Calculated properties

mBEEF predicts that the (010) facet of BaCaZnAs₂ (space group Cmc2₁) (8.5 Å film) has an electron affinity of 1.70 eV. DFT (r2SCAN) predicts that Ga substituting for Al in La3Al2 (space group P4/mbm) (12.5% Ga) has a cell parameter a of 8.116 Å, a c-axis lattice parameter of 4.756 Å and a per-atom volume change ΔV/V_0 of -0.673 %.